Calculated properties

Crystal	Space group	Case	Functional	Remark	Result
gaseous SiCl2(NMe2)2	-	name: dichlorobis(dimethylamino)silane	ωB97M-V without VV10//ωB97X-D3(BJ)	-	dipole moment 2.52 D
anatase titania	I4_1/amd	N_O defect, charge 0, spin 1/2, about C2v symmetry, nucleus: N with 3 Ti at 1.98 to 2.07 Å, part of the defect and with the most spin	hybrid DFT (HSE06)	this charge is never the stable one	principal ¹⁴N hyperfine value (smallest in size) -16.1 MHz; principal ¹⁴N hyperfine value (middle in size) -16.6 MHz; principal ¹⁴N hyperfine value (largest in size) 91.4 MHz; core-polarization part of the isotropic ¹⁴N hyperfine coupling -38.0 MHz